Simulation summary

Within LDA, CrV2NbN4 (space group R3m, no. 160) is found to have a magnetic moment per atom of 0.27 Bohr magnetons per atom.

Within PBEsol+SOC, Mn3AuN (space group P-4m2, no. 115) is found to have a largest atomic spin magnetic moment of 2.931 μB and a maximum absolute m_orb over all atomic sites of 0.028 μB.

zinc-blende SiGe (space group F-43m) (+2% uniaxial strain along [001]) was studied in LDA, where its electron effective mass m* equals 0.26 m₀.

LaCuGe (space group P63/mmc) was studied in TM, where its calculated VBM–CBM gap equals 0.00 eV.